We ran rev-vdW-DF2 on the reaction SiH2Cl2* → SiH2Cl* + Cl* on Si-terminated tetragonal WSi2(112) precovered with 6.4 Br per nm² (1.24 nm² cell) (remark: this method missed its lab check on clean surfaces' barriers; the layer has a lower arrangement that the search missed; the surface itself rearranges) and found that its transition-state energy relative to the gas-phase reactant is 1.51 eV and its difference in gas-referenced transition-state energy between the covered and clean surfaces (covered − clean) is 1.41 eV.